Computed values

a (1 0 0)-oriented monoclinic Nb$_5$HfC$_4$ surface (C2/m, monoclinic) (t$_{film}$ = 13.2 Å) was studied in GGA-PBEsol, where its specific surface energy equals 2.40 J/m².

Within r²SCAN, a (0 1 0)-oriented orthorhombic CuCo$_3$Nb$_2$ surface (Ama2, orthorhombic) (t$_{film}$ = 8.2 Å) is found to have a specific surface energy of 2.51 J/m².

The (100) surface of Ir5Rh4 (I4/mmm) (16.1 Å film) was studied in r²SCAN, where its specific surface energy equals 2.79 J/m².

Within HSE12s, a (11$\bar{2}$0)-oriented hexagonal CuMgP surface (P6$_3$mc, hexagonal) (t$_{film}$ = 9.9 Å) (remark: doubtful: it includes the strain energy of another functional's geometry) is found to have a specific surface energy of 0.65 J/m².

Within HSE06, a (10$\bar{1}$0)-oriented trigonal PtRh$_2$Mn$_3$ surface (P$\bar{3}$m1, trigonal) (t$_{film}$ = 11.1 Å) (remark: doubtful: it includes the strain energy of another functional's geometry) is found to have a specific surface energy of 2.02 J/m².

Within GGA-PBEsol, the (110) surface of Y3PdCu2 (P4/mmm) (9.7 Å film) is found to have a specific surface energy of 1.16 J/m².

Within SevenNet-0 (machine-learned potential), a (1 0 0)-oriented monoclinic Ni$_2$Co$_2$Ru surface (C2/m, monoclinic) (t$_{film}$ = 10.8 Å) is found to have a specific surface energy of 2.00 J/m².

a (1 0 0)-oriented tetragonal AuNbHf surface (P4/nmm, tetragonal) (t$_{film}$ = 6.8 Å) was studied in HSE06 (remark: doubtful: it includes the strain energy of another functional's geometry), where its specific surface energy equals 2.23 J/m².

Within MACE-MPA-0 (machine-learned potential), a (1 0 0)-oriented tetragonal Cs$_2$GeCl$_5$Br surface (I4mm, tetragonal) (t$_{film}$ = 14.7 Å) is found to have a specific surface energy of 0.10 J/m².

Within HISS, a (11$\bar{2}$0)-oriented 1T-PdSe$_2$ surface (P$\bar{3}$m1, trigonal) (t$_{film}$ = 9.4 Å) (remark: doubtful: it includes the strain energy of another functional's geometry) is found to have a specific surface energy of 0.46 J/m².

a (10$\bar{1}$0)-oriented hexagonal Co$_4$WTa surface (P6$_3$mc, hexagonal) (t$_{film}$ = 8.1 Å) was studied in r2SCAN+rVV10, where its specific surface energy equals 3.53 J/m².

The (11-20) surface of CoAuAgSn2 (P3m1) (6.5 Å film) was studied in HSE06 (remark: doubtful: it includes the strain energy of another functional's geometry), where its specific surface energy equals 0.35 J/m².

a (0 1 0)-oriented monoclinic In$_2$ScYN$_4$ surface (P2$_1$/m, monoclinic) (t$_{film}$ = 6.6 Å) was studied in HSE06, where its specific surface energy equals 2.00 J/m².

Within MACE-MPA-0 (machine-learned potential), a (0 0 1)-oriented orthorhombic SnSr$_2$ surface (Pnma, orthorhombic) (t$_{film}$ = 20.0 Å) is found to have a specific surface energy of 0.45 J/m².

a (0 0 1)-oriented orthorhombic RuTa$_{11}$ surface (Immm, orthorhombic) (t$_{film}$ = 13.7 Å) was studied in SevenNet-0 (machine-learned potential), where its specific surface energy equals 2.46 J/m².

Within HSE06, a (1 0 0)-oriented monoclinic PtNi$_2$F$_8$ surface (C2/m, monoclinic) (t$_{film}$ = 9.2 Å) (remark: not the ground state) is found to have a specific surface energy of 0.48 J/m².

Within PET-OMat-S (machine-learned potential), the (110) surface of Ru4GeSi3 (P4/mmm) (8.3 Å film) is found to have a specific surface energy of 1.45 J/m².

Within r²SCAN, the (110) surface of VRh4Pt4 (I4/mmm) (5.8 Å film) is found to have a specific surface energy of 2.10 J/m².

a (0 1 0)-oriented monoclinic KHO surface (P2$_1$/c, monoclinic) (t$_{film}$ = 7.9 Å) was studied in GGA-PBEsol, where its specific surface energy equals 0.38 J/m².

Within HSE06, a (1 1 0)-oriented tetragonal Nb$_2$Ti$_2$CN$_3$ surface (P4/mmm, tetragonal) (t$_{film}$ = 10.8 Å) (remark: doubtful: it includes the strain energy of another functional's geometry) is found to have a specific surface energy of 1.35 J/m².

Within GGA-PBEsol, the (101) surface of tetragonal Fe2B (I4/mcm) (6.4 Å film) is found to have a specific surface energy of 3.13 J/m².

Within LDA, a (1 1 0)-oriented tetragonal SnVTi$_2$ surface (P4/mmm, tetragonal) (t$_{film}$ = 11.7 Å) (remark: doubtful: it includes the strain energy of another functional's geometry) is found to have a specific surface energy of 1.86 J/m².

a (10$\bar{1}$1)-oriented trigonal La$_2$Sr surface (P$\bar{3}$m1, trigonal) (t$_{film}$ = 15.5 Å) was studied in GGA-PBEsol, where its specific surface energy equals 0.66 J/m².

a (1 0 1)-oriented tetragonal SnCs$_2$Br$_4$I$_2$ surface (I4/mmm, tetragonal) (t$_{film}$ = 12.8 Å) was studied in LDA (remark: doubtful: it includes the strain energy of another functional's geometry), where its specific surface energy equals 0.09 J/m².

Within r²SCAN, a (11$\bar{2}$0)-oriented trigonal Sr$_3$SSe$_2$ surface (P$\bar{3}$m1, trigonal) (t$_{film}$ = 8.7 Å) is found to have a specific surface energy of 0.82 J/m².

Within GGA-PBEsol, a (1 0 0)-oriented orthorhombic YbCsI$_3$ surface (Pnma, orthorhombic) (t$_{film}$ = 8.6 Å) is found to have a specific surface energy of 0.19 J/m².

a (1 0 0)-oriented orthorhombic ordered Mg$_{0.2}$Hg$_{0.4}$Zn$_{0.4}$Te surface (Imm2, orthorhombic) (t$_{film}$ = 8.9 Å) was studied in GGA-PBEsol, where its specific surface energy equals 0.25 J/m².

Within r²SCAN, a (11$\bar{2}$0)-oriented trigonal Ga$_6$Zr$_{10}$N surface (P$\bar{3}$1m, trigonal) (t$_{film}$ = 8.1 Å) is found to have a specific surface energy of 1.95 J/m².

Within GGA-PBEsol, a (0 1 0)-oriented monoclinic PtSr$_2$I surface (P2$_1$/m, monoclinic) (t$_{film}$ = 8.9 Å) is found to have a specific surface energy of 0.59 J/m².

Within rMS-RPBEl, a (1 0 0)-oriented tetragonal Al$_2$Ga$_2$Mg surface (I4/mmm, tetragonal) (t$_{film}$ = 10.3 Å) (remark: doubtful: it includes the strain energy of another functional's geometry) is found to have a specific surface energy of 0.79 J/m².

Within mBEEF, a (1 1 0)-oriented cubic AlNi$_2$Mg surface (Fm$\bar{3}$m, cubic) (t$_{film}$ = 8.3 Å) (remark: doubtful: it includes the strain energy of another functional's geometry) is found to have a specific surface energy of 1.52 J/m².

The (10-11) surface of La2Pd6Sn (P-3m1) (3.9 Å film) was studied in r2SCAN+D3(BJ)-ATM, where its specific surface energy equals 1.32 J/m².